Task: estimate the PBE+D3 result for PbLa₂Cu₂O₆ in I4/mmm, #139.
Answer: N(E) within ~0.4 eV of E_F 0.188 states/eV per atom

Q: What does PBEsol give for RuV₃O₈ in Cmmm, #65?
A: The N(E) within ~0.4 eV of E_F is 0.544 states/eV per atom and the spin polarization P close to the Fermi level is 21.53 %.

Task: estimate the LDA result for InSc₅N₅Sb in P3m1, #156.
Answer: N(E) within ~0.4 eV of E_F 0.187 states/eV per atom

Task: estimate the r²SCAN+D3(BJ) result for CuO₂ in Fd3̄m, #227.
Answer: N(E) within ~0.4 eV of E_F 0.628 states/eV per atom, spin polarization P close to the Fermi level 73.10 % and largest on-site spin moment 0.347 μ_B

Task: estimate the AM05 result for Si₃P₄ in I4̄3d, #220 (remark: doubtful).
Answer: N(E) within ~0.4 eV of E_F 0.296 states/eV per atom

Task: estimate the PBEsol result for Pd4GeSi in P-6.
Answer: N(E) within ~0.4 eV of E_F 0.212 states/eV per atom

Q: What does PBE give for Ta5W2C7 in R-3m (at 2.5 GPa)?
A: The N(E) within ~0.4 eV of E_F is 0.364 states/eV per atom.

Q: What does PBEsol give for Hf₃Ti₂MoN₆ in Pm, #6 ((010) plane strained biaxially by -1.6%)?
A: The N(E) within ~0.4 eV of E_F is 0.377 states/eV per atom, the E_strained − E_unstrained is 9.663 meV per atom and the ⟨σ_∥⟩ (tension positive) is -9.393 GPa.

Q: What does PBEsol give for MnCoNi₂ in Pmmm, #47 (under uniaxial strain of -2.4% in the [100] direction, other dimensions fixed)?
A: The N(E) within ~0.4 eV of E_F is 1.288 states/eV per atom, the largest on-site spin moment is 2.729 μ_B, the E_strained − E_unstrained is 7.724 meV per atom and the applied uniaxial stress (σ > 0 for tension) is -9.781 GPa.

Task: estimate the PBE result for KInP2Te7 in C2.
Answer: N(E) within ~0.4 eV of E_F 0.350 states/eV per atom

Q: What does LDA give for HfZr₂TaO₈ in P4̄m2, #115 ((100) plane strained biaxially by -2%) (remark: doubtful)?
A: The N(E) within ~0.4 eV of E_F is 0.296 states/eV per atom.

Task: estimate the AM05 result for ZrMo₃Fe₃Ge₆ in Cmm2, #35 (remark: not the ground state).
Answer: N(E) within ~0.4 eV of E_F 0.674 states/eV per atom, spin polarization P close to the Fermi level -24.12 % and largest on-site spin moment 2.199 μ_B